{"compound": "baddeleyite-type HfO2", "system": "interstitial Ag atom (Ag_i), charge 0, spin 1/2, about C1 symmetry, nucleus: Hf with 7 O at 2.03 to 2.30 Å, 4.36 Å from the atom with the most spin", "method": "hybrid DFT (HSE06)", "remark": "hardly checked against measurements for such a metal; this charge is never the stable one; the orbital term is left out, and may be large; the isotropic part lacks core polarization", "principal component of A(¹⁷⁷Hf) with the smallest absolute value [MHz]": 36.6, "¹⁷⁷Hf principal hyperfine coupling constant (middle by magnitude) [MHz]": 37.3, "¹⁷⁷Hf HFC principal value A_ii (greatest in magnitude) [MHz]": 40.1}